{"formula": "wurtzite ZnO", "sg": "P63mc", "case": "Cu on Zn's site, charge 0, spin 1/2, about Cs symmetry, nucleus: O with 3 Zn at 1.96 to 1.98 Å and 1 Cu at 1.99 Å, 1.99 Å from the atom with the most spin, mean of 2 alike", "xc": "HSE", "remark": "its structure isn't quite that of the measured centre; the sign means little, as η is near 1", "electric quadrupole interaction constant eQV_zz/h of O-17 [MHz]": -0.55, "η": 0.93}
{"formula": "V-on-Nb substitutional defect at the 180° ferroelectric domain wall parallel to (11-20) in R3c LiNbO3", "case": "Y-type wall, q = 0, defect at (0.5, 0.5, 0.5) in the rhombohedral cell of the paraelectric parent, 82 Å² of wall per defect", "xc": "r2SCAN on r2SCAN+rVV10 geometries", "remark": "not checked against measurements", "activation energy for the domain wall to step through the defect (easier direction) [eV]": 0.332, "ΔE‡ of the domain-wall step through the defect, harder direction [eV]": 0.332, "overall energy barrier for the domain wall to pass the defect, easier direction [eV]": 0.467, "highest overall energy barrier for domain-wall motion past the defect in the harder direction [eV]": 0.468, "ΔE‡ for motion of the undefected domain wall, same area of wall [eV]": 0.214}
{"formula": "germanium", "sg": "Fd-3m, No. 227", "case": "(111)[11-2] shear loading, all other σ_ij = 0", "xc": "r²SCAN", "remark": "this method missed its lab check", "ideal shear strength (ISS) taken as the first peak in true stress [GPa]": 6.26, "τ_ideal/G": 0.135}
{"formula": "free-standing Hf0.5Zr0.5O2 slab (parent phase: polar orthorhombic Pca21, orientation: (101), cation layers: 12)", "case": "P along c, Hf and Zr ordered on alternate planes, 1×2 in-plane supercell, transfer of 1 O²⁻ per 74 Å² from the negative side to the positive side", "xc": "r2SCAN+rVV10", "remark": "not checked against measurements", "effective CN in cation plane 1, counted from the surface toward which the polarization points": 4.8, "effective CN in cation plane 2, counted from the surface toward which the polarization points": 6.2, "effective CN in cation plane 3, counted from the surface toward which the polarization points": 6.7, "effective CN in cation plane 4, counted from the surface toward which the polarization points": 6.8, "effective CN in cation plane 5, counted from the surface toward which the polarization points": 6.8, "effective CN in cation plane 6, counted from the surface toward which the polarization points": 6.8}
{"formula": "bare Si(100) p(2×2) surface with tilted dimers", "case": "C atom (bonded to 3 H and S) of intact adsorbed MeSH, 0.85 nm⁻² coverage", "xc": "r2SCAN+rVV10", "remark": "at best metastable, as a reacted form is lower", "length of the C–H bond [Å]": 1.09, "length of the C–S bond [Å]": 1.81, "height h above the top non-H atom of the adsorbate-free slab [Å]": 1.7}
{"formula": "gas-phase reaction Ru(chd)(CO)2 + Si(NH2)4 → RuH(NHSi(NH2)3)(chd)(CO)2", "case": "second reactant: a molecular model of an amino group; surface modeled: silicon nitride; chd: 1,3-cyclohexadiene", "xc": "transition-state theory with Eckart tunneling on PW6B95-D3(BJ)//ωB97X-D3(BJ)", "remark": "not checked against measurements", "log₁₀[k_∞(100 °C)/(cm³ molec⁻¹ s⁻¹)]": -28.2, "log₁₀[k_∞(200 °C)/(cm³ molec⁻¹ s⁻¹)]": -25.6, "log₁₀[k_∞(300 °C)/(cm³ molec⁻¹ s⁻¹)]": -23.9, "log₁₀[k_∞(400 °C)/(cm³ molec⁻¹ s⁻¹)]": -22.6}
{"formula": "the reactant complex of the gas-phase reaction Hf(CH3)2Cp2 + SiF(OH)(OSiH3)2 → Hf(OSiF(OSiH3)2)(CH3)2Cp + CpH", "case": "singlet; second reactant: a molecular model of a silanol beside a fluoride; surface modeled: silica", "xc": "r2SCAN-D4//ωB97X-D3(BJ)", "remark": "not checked against measurements", "relative enthalpy ΔH at 298 K (isolated reactants taken as zero) [kJ/mol]": -27.9}
{"formula": "H transfer from N2H4* to Me-amd* to form HMe-amd* and NH2NH* on Ru(10-15)", "case": "HMe-amd: N,N'-dimethylacetamidine, Me-amd: N,N'-dimethylacetamidinate", "xc": "r2SCAN+rVV10//rev-vdW-DF2", "remark": "the same calculation in rev-vdW-DF2 missed its lab check", "activation energy relative to the separately adsorbed reactants [eV]": 1.00}
{"formula": "a-Si3N4 surface bearing 4.3 NH2 groups and 4.3 NH groups per nm²", "case": "reaction [C2H3O2]* + Hf(MeCp)2Me2 → Me* + [C2H3O2]Hf(MeCp)2Me (Hf(MeCp)2Me2 = dimethylbis(methylcyclopentadienyl)hafnium) at a full inhibitor layer of acetic acid (bound by AcOH + NH2* → C2H3O2* + NH3; 4.3 per nm²), less one molecule per cell,, 10 Pa gas pressure, 1.16 nm² cell", "xc": "transition-state theory on ωB97M-V//r2SCAN+rVV10", "remark": "not checked against measurements; crowded by its periodic images; from a constrained structure, not a true saddle; its edge-sharing tetrahedra may be unusually reactive; one patch of a glass that a learned potential made; the slab has a lower form; with estimated vibrations", "activation energy for reaction out of the adsorbed state from the Arrhenius equation at 250 °C [eV]": 1.74, "decadic logarithm of the rate coefficient in s⁻¹ for reaction out of the adsorbed state at 250 °C": -4.8}
{"formula": "gallium(III) arsenide", "case": "Br substitutional on As, q = +2, no scattering by free electrons or holes", "xc": "r2SCAN + T-matrix and Boltzmann transport", "remark": "this method missed its lab check on dopants that give free carriers; the defect's scattering is probably a little low", "300 K lattice thermal conductivity at a defect density of 1E17 cm-3 [W m⁻¹ K⁻¹]": 42.5, "phononic thermal conductivity at 300 K with 1 × 10¹⁸ defects per cubic centimeter [W m⁻¹ K⁻¹]": 42.1, "lattice thermal conductivity κ_l (300 K, 1e19 defects/cm³) [W m⁻¹ K⁻¹]": 38.5, "κ_latt(300 K) at a defect concentration of 1×10²⁰ cm⁻³ [W m⁻¹ K⁻¹]": 24.5, "κ_lat(300 K) at a defect concentration of 1×10²¹ cm⁻³ [W m⁻¹ K⁻¹]": 9.76}
{"formula": "gaseous GaMe3(OH2)", "case": "name: aquatrimethylgallium", "xc": "binary-encounter-Bethe (BEB) theory on Hartree-Fock orbitals with an ωB97M-V threshold", "remark": "not checked against measurements", "total electron ionization cross section at 10 eV [Å²]": 0.146, "total electron ionization cross section at 12 eV [Å²]": 0.725, "total electron ionization cross section at 15 eV [Å²]": 1.94, "total electron ionization cross section at 20 eV [Å²]": 5.19, "total electron ionization cross section at 30 eV [Å²]": 9.79, "total electron ionization cross section at 50 eV [Å²]": 13.7}
{"formula": "α-quartz silicon dioxide", "sg": "P3221, No. 154", "case": "complex formed by H in an interstitial position and a N substitutional on O, charge +1, spin 1/2, about C1 symmetry, nucleus: H with 1 N at 1.03 Å, part of the defect, 1.03 Å from the atom with the most spin", "xc": "r2SCAN on HSE06 geometries", "¹H isotropic hyperfine coupling constant [MHz]": -59.1, "¹H dipolar hyperfine coupling T (A∥ = a_iso + 2T) [MHz]": 27.3, "∫(ρ↑ − ρ↓) dV over the atom's Voronoi cell [electrons]": 0.044}
{"formula": "gas-phase dissociative ionization e⁻ + SnH2Me → SnH2⁺ (as loosely held pieces) + CH3 + 2 e⁻", "xc": "PBE0-D3(BJ)//ωB97X-D3(BJ)", "remark": "not checked against measurements", "thermodynamic threshold energy at 0 K [eV]": 9.51}
{"formula": "Sn on Si's site in free-standing monolayer WSi2N4", "xc": "r2SCAN+rVV10", "remark": "such values missed their lab check", "charge-state transition level (0/1-) referenced to the VBM [eV]": 0.55, "charge-state transition level (0/1-) under the CBM [eV]": 1.69, "charge-state transition energy E(0/-1) on the absolute vacuum scale [eV]": -4.66}
{"formula": "gas-phase dissociative electron attachment e⁻ + TiMeF → TiF⁻ + CH3", "xc": "B2GP-PLYP-D3(BJ)//ωB97X-D3(BJ)", "remark": "not checked against measurements", "thermodynamic threshold energy at 0 K [eV]": 1.80}
{"formula": "Mn substituting for Si at the coincidence interface of C54 TiSi2(001) with Si-terminated 3C-SiC(111)", "case": "1 solute atom/0.59 nm², supercell matching 3:7 surface cells, rotation θ = 10.7°, ε(SiC) = 1.6%, 1%, with a < b < c", "xc": "GGA-PBEsol", "remark": "not checked against measurements; an idealized interface, with no sites tried inside the SiC", "solute binding energy at the most stable site relative to a substitutional site in bulk TiSi2, negative if bound [eV]": -2.77}
{"formula": "SiO2/Si(111) interface with a nearby oxygen vacancy", "case": "z = 5.6 Å into a-SiO2 (z = 0 at interface 2), bonding neighbors: 2 Si", "xc": "r²SCAN", "remark": "one site in one model; the same calculation in HSE06 missed its lab check", "effective correlation energy U for defect charge q = +1 [eV]": -2.11}
{"formula": "monoclinic (P21/c) ZrO2 with Yb on 6.25% of the cation sites and compensating vacancies on 1.56% of the O sites", "case": "stress-free, one quasi-random Zr30Yb2O63 cell", "xc": "GGA-PBEsol", "remark": "not checked against measurements", "shortest lattice parameter of the pseudocubic cell [Å]": 5.145, "middle pseudocubic lattice parameter [Å]": 5.219, "max(a_pc, b_pc, c_pc) [Å]": 5.307}
{"formula": "clean TiN(100) surface", "case": "reaction [C2H5O]* + MoF6 → F* + [C2H5O]MoF5 at a full inhibitor layer of ethanol (bound by EtOH → C2H5O* + ½ H2; 6.7 per nm²), 10 Pa gas pressure, 1.78 nm² cell", "xc": "transition-state theory on rev-vdW-DF2//r2SCAN+rVV10", "remark": "not checked against measurements; each molecule is taken to wait as the bound ion; from a constrained structure, not a true saddle; its electronic state is in doubt; other bonds change too; the adsorbed precursor is ionized, so this holds only at about one per cell; with estimated vibrations", "log10 of the net rate per site in s⁻¹ at 250 °C, ignoring competing reactions": -5.6, "log10 of the net rate per site in s⁻¹ at 400 °C, ignoring competing reactions": -4.4, "log10 of the net rate per site in s⁻¹ at 550 °C, ignoring competing reactions": -3.7}
{"formula": "the gas-phase dissociation Te(NMe2)(OH) → Te(NMe2) + OH", "xc": "PBE0-D3(BJ)//ωB97X-D3(BJ)", "remark": "not checked against measurements", "bond strength (BDE, 0 K) [eV]": 2.61}
{"formula": "fluorinated In2O3(111) surface of the bixbyite phase at a F coverage of 3.4 nm⁻²", "case": "ligand transfer F* + SiCl4 → Cl* + SiFCl3, which hands Cl to a top In atom (originally bonded to 3 O and 3 F), 1.78 nm² surface cell", "xc": "HSE06-D3(BJ)//r2SCAN+rVV10", "remark": "r2SCAN+rVV10 missed its lab check on barriers", "intrinsic barrier from the adsorbed state [eV]": 0.72, "TS energy relative to separated reactants [eV]": 0.13, "backward barrier from the adsorbed product state [eV]": 1.74, "overall activation barrier including product desorption (maximum energy increase from any state to a subsequent one) [eV]": 0.72}
{"formula": "(111) surface of iridium carrying 3.9 F per nm² on the terrace", "case": "etch step *IrF5 + *F → IrF6(g) (the Ir is an adatom, and takes F from the terrace), 1.02 nm² surface cell", "xc": "r2SCAN+rVV10", "remark": "not checked against measurements; the open-shell product is less sure", "E_rxn to the isolated products [eV]": 3.19, "desorption energy of the gaseous product relative to its most stable adsorbed state found [eV]": 2.80}
{"formula": "a-InGaZnO4 (low density, 4.75 g/cc)", "case": "O atom (bonded to 2 Ga and 1 Zn; 2.95 Å from the defect) at an O vacancy holding one H (charge +1; as H on metal; the missing O was bonded to 2 Ga and 1 Zn; nearest metals Zn at 2.0 Å, Ga at 2.5 Å, Ga at 3.3 Å, In at 3.6 Å and In at 3.7 Å)", "xc": "r²SCAN", "remark": "not checked against measurements; a learned potential made the glass; includes a lasting rearrangement of the glass; without the cell's charged background, about 0.2 eV higher per unit of positive charge; with the core hole its sign may differ", "initial-state O 1s core-level binding energy shift relative to the O average in the defect-free film [eV]": 0.11, "O 1s binding energy shift without final-state effects, relative to the same atom in the absence of the defect [eV]": -0.15}
{"formula": "gaseous SnH3(OMe)", "case": "name: trihydrido(methoxo)tin", "xc": "PBE0-D3(BJ)//ωB97X-D3(BJ)", "remark": "not checked against measurements", "vertical IP [eV]": 9.64, "adiabatic ionization energy [eV]": 9.01}